crystal, symmetry, system, theory, remark, result
Cu2InGaO4, P-3m1, "F on O's site, site 2d at 1/3 2/3 0.42, in the growth that favours it most", r2SCAN with HSE06 band edges, -, formation energy at the VBM for charge state +1 0.29 eV; formation energy at the VBM for charge state 0 2.08 eV
Bi3InSn2Se8, No. 12, "(010) facet, terminated by Bi3InSn2Se8 over Bi3InSn2Se8", r2SCAN+rVV10, -, mean of the two principal surface stresses (tension positive) 0.7 N/m
VRuAs, No. 216, "(110) facet, terminated by VRuAs over VRuAs", r2SCAN, -, change in distance of the outermost V atoms from the slab midplane on relaxation -0.12 Å; change in distance of the outermost Ru atoms from the slab midplane on relaxation -0.11 Å; change in distance of the outermost As atoms from the slab midplane on relaxation 0.14 Å
Ho2Al, No. 62, "(001) facet, terminated by Ho over Al", r2SCAN, -, surface energy per unit area 1.31 J/m^2
heidornite (Na2Ca3B5O8(SO4)2(OH)2Cl), -, "V(Na), under the most favorable growth conditions for the defect", r2SCAN with HSE06 band edges, further charges may be stable, ΔH_f (E_F = E_VBM + E_g/2) -0.20 eV
Sc2O2S (scandium oxysulfide), No. 194, -, r2SCAN with HSE06 band edges, -, p-type limit of E_F − E_V -0.02 eV; depth of the n-type pinning level below E_C -0.51 eV
MgGa2SnAs4, I-42m, "As vacancy, in the growth that favours it most", r2SCAN+rVV10 with HSE06 band edges, -, ΔH_f (E_F = E_VBM + E_g/2) 2.01 eV
AlCl3 (aluminum chloride), No. 12, "(010) facet, terminated by half a plane of Cl over Al", r2SCAN+rVV10, -, change in distance of the outermost Cl atoms from the slab midplane on relaxation 0.32 Å
BiRhS, P213, P on S's site, HSE06, -, (0/-) charge transition level above the VBM 0.00 eV; (0/-) charge transition level below the CBM 0.94 eV
ZrCrSi, Pnma, "(101) surface, ending in ZrSi over Zr", r2SCAN, -, μ_loc (topmost Cr atoms) 3.24 μ_B
brannerite-type zinc metavanadate, -, "Cl(O), 4i position, fractional coordinates 0.35, 0, 0.89", r2SCAN with HSE06 band edges, -, no-phonon line energy for hole trapping by the defect in charge state 0 2.41 eV; E_rel (h⁺ capture at q = 0) 0.43 eV; mean phonon energy of the q → q + 1 hole-capture transition with q = 0 90 meV; lower bound on the electron–phonon coupling strength (Huang–Rhys S) for hole capture at defect charge 0 4.8; classical barrier for nonradiative hole capture in charge state 0 2.28 eV; peak emission energy E_em for hole capture at charge 0 (if radiative) 1.98 eV
4H-silicon carbide, -, H(i)–N(C), HSE06, -, "complex binding energy for p-type limit, E_F = E_v (positive means attraction) -0.44 eV; complex binding energy for E_F = E_v + E_g/2 (positive means attraction) 0.34 eV; complex binding energy for n-type limit, E_F = E_c (positive means attraction) 0.74 eV; complex binding energy for neutral defects (positive means attraction) 2.68 eV"
Zn3Sn2O7, No. 36, "(110) facet, terminated by O over Zn", r2SCAN, -, change in distance of the outermost O atoms from the slab midplane on relaxation 0.09 Å
Sr2Bi2O5, P21/m, "Ce on Bi's site, site 2e at 0.62 0.25 0.04", HSE06, further charges may be stable, (+/0) charge transition level above the VBM 2.45 eV; (+/0) charge transition level below the CBM 0.76 eV
double perovskite Ba2ZnMoO6, -, Mo(Zn), r2SCAN with HSE06 band edges, -, number of unpaired electrons in the +4 charge state 0.00; number of unpaired electrons in the +3 charge state 1; number of unpaired electrons in the +1 charge state 3
AgCu2AsS4, I-42m, Mg on Cu's site, HSE06, -, (+/0) charge transition level above the VBM 1.18 eV; (+/0) charge transition level below the CBM 0.01 eV